compound	symmetry	case	method	average volume per atom [Å³/atom]
orthorhombic Ga2InN3	Imm2, orthorhombic	1 GPa	PET-MAD-S 1.6 (machine-learned potential)	12.6